Calculated properties

ZB InP, oxygen-for-phosphorus substitution (OP), charge +1, Td symmetry, atom: the defect's O, with 4 In as neighbours by r2SCAN -> Einstein frequency along the stiffest axis (all other atoms fixed) 271 cm⁻¹, middle principal Einstein frequency of the atom with the rest of the lattice held fixed 270 cm⁻¹, Einstein-oscillator wavenumber ν̃_E for one atom vibrating along its axis of smallest force constant in an otherwise rigid lattice 270 cm⁻¹
aqueous conversion of [Ru(H2PO4)(OH)3(H2O)2] (octahedral, triplet, ligand bound by 1 phosphoryl O, protonated at phosphoryl O ×2) to [Ru(H2PO4)(OH)3(H2O)2] (octahedral, singlet, ligand bound by 1 phosphoryl O, protonated at phosphoryl O ×2), ligand, in any protonation state: phosphate by LC-ωPBE-D3(BJ)/SMD//B3LYP-D4 with no outer waters (remark: not checked against measurements) -> standard ΔG at 25 °C 40.2 kJ mol⁻¹
ZrSiO₄ (space group I4₁/amd), yttrium-for-zirconium substitution next to a fluorine-for-oxygen substitution (YZr–FO), charge +1, spin 1/2, about C1 symmetry, nucleus: O with 1 Si at 1.67 Å, 1 Zr at 2.20 Å and 1 Y at 2.62 Å, with the most spin by r²SCAN on HSE06 geometries (remark: in a test radical the isotropic part was over 25% off the all-electron value) -> ¹⁷O Fermi contact term -64.6 MHz, anisotropic part b of the ¹⁷O hyperfine interaction (A∥ = a_iso + 2b) -68.9 MHz
a Ge vacancy near the interface of HfO2 on Ge(001), 7.5 Å into the Ge from interface 1, the upper (001) face of Ge against HfO2, at a site bonded to 4 Ge by HSE06 (remark: one site in one model; a nearby site is lower; a lower state of another sort isn't counted; not converged with the cell's size; this method missed its lab check) -> Hubbard U of the defect level, U_eff, with q = -1 as the middle charge state 0.03 eV
Si₂CN₄ (space group Aea2), tantalum interstitial (Taᵢ) by r²SCAN with HSE06 band edges (remark: a lower state may be missing; a charge may not be stable; a further charge may be stable; the carriers may be the host's own) -> most positive thermodynamically stable charge state 4 e
a free-standing (-111) film of 6 cation layers cut from monoclinic (P21/c) HfO2, with 2 H2O taken up on each face, doped with 1 Ti for Hf per 44 Å² cell, dopants in the outermost cation layer by LDA on r²SCAN+rVV10 geometries (remark: not checked against measurements) -> E_sol (from rutile TiO₂, releasing m-HfO₂) 0.210 eV per Ti
bare RuO2(110), etch step *OH + *OH → *O + H2O(g) (H2O forming from OH and a neighbouring OH; once the site has reacted with 2 HF), 1.18 nm² cell by r²SCAN+rVV10 (remark: not checked against measurements; other bonds change too; r2SCAN+rVV10's magnetism here may be an artefact; the initial surface may have a lower form) -> energy change of reaction through to fully separated products 3.18 eV, ΔE_rxn (separated products, best site found) 2.04 eV, ΔE to the adsorbed final state, prior to desorption 0.89 eV
the gas-phase protolysis SiBr3F + HF → SiBr2F2 + HBr by PBE0-D3(BJ)//ωB97X-D3(BJ) -> 298 K reaction enthalpy -50.9 kJ mol⁻¹
decomposition step of surface-bound cyclic C(CHCH₃)CH(O)CHCHCH to cyclic C(CHCH₂)CH(O)CHCHCH plus adsorbed H on Rh(100) by harmonic transition-state theory on r²SCAN+rVV10//rev-vdW-DF2 (remark: the same calculation in rev-vdW-DF2 missed its lab check on barriers) -> log10 of the forward rate coefficient in s⁻¹ at 200 °C 10.9, log10 of the forward rate coefficient in s⁻¹ at 300 °C 11.2, log10 of the forward rate coefficient in s⁻¹ at 400 °C 11.4, log10 of the reverse reaction rate per site in s⁻¹ at unit coverages and 300 °C 6.5
AlI₃ on Al/Ni-terminated NiAl(110) with 3.2 preadsorbed PF₃ per nm², 0.94 nm² cell by r²SCAN+rVV10//rev-vdW-DF2 (remark: the same calculation in rev-vdW-DF2 missed its lab check on clean surfaces; it may split as it lands) -> energy of adsorption (negative = exothermic) -1.65 eV, change in adsorption energy relative to the clean surface (positive = weaker binding) 0.57 eV
amorphous InGaZnO_x (In/Ga/Zn molar ratio 1/1/4), In atom (with a share of the trapped electrons; neighbours O at 2.05, 2.13, 2.18 and 2.19 Å; nearest metal Zn at 2.84 Å; 6.68 Å from the defect) at interstitial H (charge -1; as a hydroxyl; nearest metals Zn at 2.5 Å, Zn at 2.5 Å, Zn at 2.5 Å, Zn at 2.8 Å and Ga at 3.2 Å) by HSE06 on r²SCAN geometries (remark: such values missed their lab check, which had only other elements; a learned potential made the glass; it may ionize in a larger cell; metals trap two of the electrons, and in HSE06 such forms are almost never as stable as charge +1) -> ¹¹⁵In quadrupole coupling C_Q (eQV_zz/h) 198 MHz, quadrupolar asymmetry 0.29
amorphous Si₂N₂O with NH₂, OH and NH surface densities of 1.7, 3.4 and 3.4 nm⁻², respectively, etch step (*NH)(*O)SiF2 + H2O(g) → (*NH)SiF2(OH) + *OH (H2O breaking the Si-O back bond; once the site has reacted with 1 HF), at the Si that starts bonded to F at 1.58, F at 1.60, O at 1.62 and N at 1.68 Å, whose 1.62 Å bond breaks, 1.18 nm² cell by rev-vdW-DF2//r²SCAN+rVV10 (remark: r2SCAN+rVV10 missed its lab check on barriers; a higher saddle may lie on the way; its edge-sharing tetrahedra may be unusually reactive; one patch of a glass that a learned potential made; one site of one small amorphous model; the surface is metastable, as it has a lower form) -> energy barrier from the adsorbed reactants to the transition state 1.70 eV
tetragonal P42/nmc Hf₀.₅Zr₀.₅O₂ with Zn and W substituting 6.25% and 6.25% of the cations, respectively, stress-free, one quasi-random Hf14Zr14Zn2W2O64 cell by r²SCAN+rVV10 -> effective CN of Zn 4.2, average bond distance of Zn to its bonded neighbors 2.014 angstrom, effective CN of Hf 6.2, average bond distance of Hf to its bonded neighbors 2.120 angstrom, effective CN of Zr 6.3, average bond distance of Zr to its bonded neighbors 2.133 angstrom
3C-SiC(001)-2x1, H-covered except at the site, reaction SiF4(g) → SiF3* + F* (dissociative adsorption) at the two atoms of one dimer (bare Si and bare Si), 1.52 nm² cell by r²SCAN+rVV10 -> Si-Si internuclear distance across the new bond in the optimized product structure 2.36 angstrom, new F-Si bond length in the product 1.60 angstrom
am-InGaZnO₄ with a surface OH concentration of 6.9 per nm², Zr atom (in C4H13N2OZr; bonded to O and 2 N, and to 2 O of the surface) of the adsorbed product of the step O-Zr(NMe2)3* + H2O → O-Zr(NMe2)2(OH)* + HNMe2 (earlier: Zr(NMe2)4 binds at O-H and loses NMe2 as HNMe2), coverage 0.86 per nm² by PBEsol ΔSCF on r²SCAN+rVV10 geometries (remark: not checked against measurements; one small patch, and a learned potential made the glass; the surface is metastable, as it has a lower form; the product may have lower forms; less sure for a transition metal in a compound) -> Zr 3d5/2 chemical shift relative to Zr bonded to 4 N in gaseous Zr(N(CH3)2)4 0.62 eV
reaction CoCp(CO)2* → Co(CO)2* + (Cp)* on Si-terminated CoSi2(111) precovered with 6.1 Co per nm², 1.49 nm² cell by RPBE//rev-vdW-DF2 (remark: DFT didn't follow the whole path) -> apparent activation energy relative to the gas-phase reactant -0.58 eV
ScAl (space group Pm-3m), free-standing 0.47 nm diameter [100] nanowire, 3 atoms per repeat, as Al2Sc by PBEsol on rescaled r²SCAN geometries (remark: this method missed its lab check on elements' work functions; the relaxation wasn't fully converged) -> work function Φ 3.40 eV
hexagonal GeO₂, ruthenium-for-germanium substitution (RuGe) by DD-RSH-CAM (remark: not converged with the cell's size; less sure for a partly filled d or f shell; a charge may not be stable; the carriers may be the host's own; the host's gap may be too wide) -> (4+/3+) CTL above the VBM 0.14 eV
AlV₂C (space group P6₃/mmc), boron trapped by the aluminum vacancy, B next to 6 V and 6 Al by RPBE on rescaled r²SCAN geometries (remark: not checked against measurements) -> vacancy trapping energy of interstitial boron neglecting zero-point energy (positive when trapping is favorable) 2.35 eV, B–vacancy binding energy (relative to interstitial B, positive for attraction, with r2SCAN ZPE correction) 2.41 eV
aqueous conversion of [TeO(C2O4)(OH)4]²⁻ (octahedral, singlet, ligand bound by 1 carboxyl O) to [TeO2(C2O4)(OH)2]²⁻ (octahedral, singlet, ligand bound by 2 carboxyl O), balanced by liquid water; ligand, in any protonation state: oxalate by PBE0-D3(BJ)/SMD//B3LYP-D4 with no outer waters (remark: not checked against measurements) -> standard ΔG at 25 °C 2.6 kJ mol⁻¹
β-Ga2O3 (space group C2/m), Si on Ga's site next to Ti on Ga's site, charge +1, at a 4-fold site of Ga and a 6-fold site of Ga, Cs symmetry, atom: the defect's Si, with 4 O as neighbours by r2SCAN -> on-site force constant along the stiffest axis (all other atoms fixed) 44.3 eV/Å², self-force constant along the middle principal axis with the rest of the lattice frozen 41.9 eV/Å², on-site IFC (softest axis, other atoms fixed) 37.5 eV/Å²
m-ZrO₂ (001) slab in vacuum (P21/c, 6 cation layers), 2×1 cell, bare, doped with 1 Ge for Zr per 54 Å² cell, dopants in the second cation layer by PBEsol on r²SCAN+rVV10 geometries (remark: not checked against measurements) -> solution energy (rutile GeO₂ consumed, monoclinic ZrO₂ formed) 0.313 eV per Ge, change in E_vac(dopant side) − E_vac(far side) due to doping 0.12 eV
Si(NH₂)₂(OH)-NHSiH₃ + H₃PO₄ reaction in water (Si–N bond breaking, silicon nitride cluster model), 4 further explicit waters, etchant at 1 mol/L, associative path by LC-ωPBE-D3(BJ)/SMD//B3LYP-D4 (remark: this method missed its lab check; probably overstates the barrier, as another protonated group would leave first; ωB97M-V's Si-N barriers are far below those from measured etch rates) -> Gibbs energy of activation at 25 °C taken as the largest increase from the reactants or any preceding minimum 31.0 kJ mol⁻¹, log10 k (Eyring, per bond, k in s⁻¹, 25 °C, 1 M etchant) 7.4
Zn4SeS3 (space group P-43m), Sb on Zn's site, an ordered alloy by r2SCAN -> nearest-neighbour Sb–S distance, charge state +2 2.53 angstrom, Δr(Sb) from the lattice site, q = +2 0.03 angstrom, nearest-neighbour Sb–S distance, charge state -1 2.66 angstrom, Δr(Sb) from the lattice site, q = -1 0.76 angstrom
aqueous etching of the Si-P bond in a SiH₂(OH)-PH₂ cluster modelling P-doped silicon by anionic NH₂O⁻, 3 further explicit waters, etchant at 1 mol/L, associative path by ωB97M-V/SMD//B3LYP-D4 (remark: this method missed its lab check) -> gas-phase electronic contribution to the activation free energy at 25 °C 25.5 kJ mol⁻¹, implicit solvation contribution to the free energy barrier at 25 °C 6.5 kJ mol⁻¹, ZPE contribution to ΔG‡ at 25 °C -2.6 kJ mol⁻¹, thermal enthalpy term in the activation free energy at 25 °C -3.3 kJ mol⁻¹, entropic barrier −TΔS‡ at 25 °C 7.6 kJ mol⁻¹
a-As₂Se₃, reaction Se-Se + H2O → Se-OH + H-Se of one molecule with one Se-Se bond, mean over 3 typical bonds by PBE0-D3(BJ) on r²SCAN+rVV10 geometries (remark: the same calculation in r2SCAN+rVV10 missed its lab check on reaction energies; a learned potential made the glass; many such bonds gave no path) -> ΔE_rxn (vs. free molecule + empty glass, negative = favourable) 1.16 eV
initially unpassivated GaAs(110) with hydrogen adsorbed to an areal density of 3.0 atoms/nm², 1.35 nm² cell by r²SCAN+rVV10 -> ⟨q_Bader⟩, added H, CN_Ga = 1 -0.34 e, d_H-Ga (avg.), added H bound to 1 Ga 1.550 angstrom
RuAl(110) with 4.0 Cl per nm² on its terrace, etch step *RuCl2 + *Cl → RuCl3(g) (the Ru is an adatom, and takes Cl from the terrace), 1.00 nm² cell by RPBE//r²SCAN+rVV10 (remark: not checked against measurements; its electronic state is in doubt; r2SCAN+rVV10's magnetism here may be an artefact; the open-shell product is less sure) -> largest cumulative energy rise from any state to a later one on the reaction and desorption pathway 3.29 eV
first intermediate in the aqueous oxidation of the Si-B bond of SiH2(OH)-BH3⁻ (a cluster model of boron-doped silicon) by H2SO5, 3 further explicit waters, etchant at 1 mol/L, its parts already together, multistep oxidation; at this point: with the bond whole by B3LYP-D4/C-PCM -> length of the Si–B bond to the leaving group 2.214 angstrom
TiN (space group Fm-3m), ordered substitutional alloy with Mo occupying 1/8 of the Ti sites, neutral Ti7MoN8 cell of symmetry Fm-3m by r2SCAN -> average cell edge a reduced to the host unit cell 4.241 angstrom
amorphous InZnO_x (In/Zn = 1/3), In atom (bonded to 6 O; 3.54 Å from the defect) at an O vacancy with one H 3.4 Å away (charge -1; as H on metal; the missing O was bonded to 4 Zn; the metals nearest to the vacant site are In at 1.8 Å, Zn at 1.9 Å, Zn at 1.9 Å, Zn at 2.7 Å and Zn at 3.1 Å) by HSE06 on r²SCAN geometries (remark: such values missed their lab check, which had only other elements; a learned potential made the glass; it may ionize in a larger cell; metals trap two of the electrons, and in HSE06 such forms are almost never as stable as charge +1) -> ¹¹⁵In quadrupole coupling C_Q (eQV_zz/h) -215 MHz
zinc-blende AlAs, manganese interstitial (Mnᵢ) by r²SCAN with HSE06 band edges (remark: a lower state may be missing; less sure for a partly filled d or f shell) -> (2+/+) CTL above the VBM 1.33 eV, (2+/+) CTL below the CBM 0.75 eV, (+/0) CTL above the VBM 1.78 eV, (+/0) CTL below the CBM 0.31 eV